Calculated properties

HSE12s gives cubic EuMg5 (space group F-43m, No. 216) a density of electronic states g(E) within roughly 0.2 eV on either side of the Fermi level of 0.506 states/eV per atom, a spin polarization near the Fermi level of -5.85 %, a highest spin moment of any atom of 7.081 μ_B and an E − E(P6/mmm) of 30.82 meV atom⁻¹.

r2SCAN gives tetragonal NbO6Sr2Ti (space group I4/m, No. 87) a density of electronic states g(E) within roughly 0.2 eV on either side of the Fermi level of 0.219 states/eV per atom.

r2SCAN+SOC gives tetragonal AlMo2Ti3 (space group P4/mmm, No. 123) (at 12 GPa) a density of electronic states g(E) within roughly 0.2 eV on either side of the Fermi level of 0.941 states/eV per atom.

LDA predicts that rhombohedral Cd4Se4SnTe (space group R3m, No. 160) (on the lattice of SnGe4Se4Te) has a density of electronic states g(E) within roughly 0.2 eV on either side of the Fermi level of 0.150 states/eV per atom.

optB88-vdW predicts that monoclinic AlIn3N2P2 (space group Cm, No. 8) (on the lattice of In3AlN2As2) has a density of electronic states g(E) within roughly 0.2 eV on either side of the Fermi level of 0.105 states/eV per atom.

LDA gives orthorhombic NbO2 (space group Fmm2, No. 42) a density of electronic states g(E) within roughly 0.2 eV on either side of the Fermi level of 0.507 states/eV per atom and a mean Fermi speed of 2.727 10⁵ m/s.

HSE06 predicts that SrIn (space group Cmcm) has a density of electronic states g(E) within roughly 0.2 eV on either side of the Fermi level of 0.443 states/eV per atom, a mean Fermi speed of 5.796 10⁵ m/s, a shear modulus (VRH average) of 19.04 GPa, a polycrystalline Young's modulus (Hill) of 46.39 GPa, an E − E(R-3m) of -102.0 meV atom⁻¹ and a VRH Poisson's ratio of 0.218.

LDA predicts that tetragonal AuPd3Y2 (space group P4mm, No. 99) (remark: doubtful) has a density of electronic states g(E) within roughly 0.2 eV on either side of the Fermi level of 0.426 states/eV per atom.

PBEsol gives trigonal Co4Fe3Mn3 (space group P3m1, No. 156) (on the lattice of Fe3Co4Pd3) (remark: doubtful) a density of electronic states g(E) within roughly 0.2 eV on either side of the Fermi level of 1.495 states/eV per atom, a spin polarization near the Fermi level of -21.92 % and a highest spin moment of any atom of 2.881 μ_B.

LDA gives tetragonal Co4GeHf5 (space group P4/mmm, No. 123) a density of electronic states g(E) within roughly 0.2 eV on either side of the Fermi level of 0.987 states/eV per atom and a highest spin moment of any atom of 0.000 μ_B.

PBEsol gives tetragonal AgPt3Zn2 (space group P4/mmm, No. 123) a density of electronic states g(E) within roughly 0.2 eV on either side of the Fermi level of 0.291 states/eV per atom, a shear modulus (VRH average) of 63.81 GPa, a polycrystalline Young's modulus (Hill) of 172.9 GPa, an elastic stiffness c11 of 317.9 GPa, an elastic stiffness c12 of 110.6 GPa and an elastic stiffness c13 of 176.3 GPa.

PBEsol predicts that tetragonal AlCu4GaMnZn (space group P4/mmm, No. 123) has a density of electronic states g(E) within roughly 0.2 eV on either side of the Fermi level of 0.351 states/eV per atom, a spin polarization near the Fermi level of -10.69 % and a highest spin moment of any atom of 3.187 μ_B.

r2SCAN predicts that V2W2Mo3 (space group C2/m) (-0.75% biaxial strain in the (001) plane) has a density of electronic states g(E) within roughly 0.2 eV on either side of the Fermi level of 0.485 states/eV per atom, a strain-induced change in total energy of 2.492 meV atom⁻¹ and an average of the two in-plane principal stresses (tension taken as positive) of -3.497 GPa.

WC gives tetragonal NiPd2Sn (space group P4/mmm, No. 123) a density of electronic states g(E) within roughly 0.2 eV on either side of the Fermi level of 0.458 states/eV per atom and a mean Fermi speed of 1.749 10⁵ m/s.

WC gives tetragonal Cd4PbS3Se2 (space group I4mm, No. 107) a density of electronic states g(E) within roughly 0.2 eV on either side of the Fermi level of 0.103 states/eV per atom.

OFR2 predicts that monoclinic B2Ni3Pt2 (space group C2/m, No. 12) (at 4.5 GPa) has a density of electronic states g(E) within roughly 0.2 eV on either side of the Fermi level of 0.482 states/eV per atom.

vdW-DF-cx predicts that rhombohedral Ga5N4Sb (space group R3m, No. 160) has a density of electronic states g(E) within roughly 0.2 eV on either side of the Fermi level of 0.135 states/eV per atom.

PBEsol gives orthorhombic Al3CuRh4 (space group Pmmm, No. 47) (at 3 GPa) a density of electronic states g(E) within roughly 0.2 eV on either side of the Fermi level of 0.417 states/eV per atom.

BEEF-vdW predicts that trigonal Fe2Pt7 (space group P-31m, No. 162) (+1.5% uniaxial strain along [0001], other dimensions held) has a density of electronic states g(E) within roughly 0.2 eV on either side of the Fermi level of 0.892 states/eV per atom, a spin polarization near the Fermi level of -27.92 % and a highest spin moment of any atom of 3.121 μ_B.

TM predicts that trigonal AsAu2Ca2Sb (space group P3m1, No. 156) has a density of electronic states g(E) within roughly 0.2 eV on either side of the Fermi level of 0.057 states/eV per atom.

LDA gives trigonal SSe3Te2Zr3 (space group P3m1, No. 156) (-1.2% biaxial strain in the (0001) plane) a density of electronic states g(E) within roughly 0.2 eV on either side of the Fermi level of 0.260 states/eV per atom.

r2SCAN+SOC predicts that CsCl-type GaRh has a density of electronic states g(E) within roughly 0.2 eV on either side of the Fermi level of 0.384 states/eV per atom.

PBEsol+SOC gives tetragonal BaNdO5V2 (space group P4/mmm, No. 123) (on the lattice of BaNdMn2O5) (remark: doubtful) a density of electronic states g(E) within roughly 0.2 eV on either side of the Fermi level of 1.139 states/eV per atom.

PBEsol gives monoclinic Pd6Pt (space group C2/m, No. 12) a density of electronic states g(E) within roughly 0.2 eV on either side of the Fermi level of 2.067 states/eV per atom, a shear modulus (VRH average) of 57.28 GPa, a polycrystalline Young's modulus (Hill) of 157.9 GPa, a VRH Poisson's ratio of 0.379, a vL (polycrystal) of 4.654 km s⁻¹ and a transverse acoustic velocity vT in polycrystalline form of 2.056 km s⁻¹.

AM05 predicts that YZnSn (space group P63/mmc) has a density of electronic states g(E) within roughly 0.2 eV on either side of the Fermi level of 0.468 states/eV per atom.

PBEsol gives tetragonal Bi3PdSn3 (space group I4mm, No. 107) a density of electronic states g(E) within roughly 0.2 eV on either side of the Fermi level of 0.526 states/eV per atom.

LDA (VWN) predicts that TiRuRhB (space group F-43m) has a density of electronic states g(E) within roughly 0.2 eV on either side of the Fermi level of 0.129 states/eV per atom.

PBEsol predicts that tetragonal Hf4MnRh3 (space group P4/mmm, No. 123) has a density of electronic states g(E) within roughly 0.2 eV on either side of the Fermi level of 0.734 states/eV per atom.

optB88-vdW gives Ba2AgAu4Sb3 (space group P-4m2) a density of electronic states g(E) within roughly 0.2 eV on either side of the Fermi level of 0.289 states/eV per atom.

optB88-vdW gives rhombohedral Mo3Ti (space group R-3m, No. 166) (-1.5% biaxial strain in the (11-20) plane) a density of electronic states g(E) within roughly 0.2 eV on either side of the Fermi level of 0.799 states/eV per atom and a mean Fermi speed of 5.458 10⁵ m/s.

LAK predicts that hexagonal GeMg2 (space group P-62m, No. 189) has a density of electronic states g(E) within roughly 0.2 eV on either side of the Fermi level of 0.191 states/eV per atom and an E − E(Fm-3m) of 102.6 meV atom⁻¹.

PBEsol predicts that tetragonal CuN2Na5 (space group I4/mmm, No. 139) (+1% uniaxial strain along [001], other dimensions held) has a density of electronic states g(E) within roughly 0.2 eV on either side of the Fermi level of 0.433 states/eV per atom, a strain-induced change in total energy of 0.631 meV atom⁻¹ and a uniaxial normal stress (compression negative) of 1.085 GPa.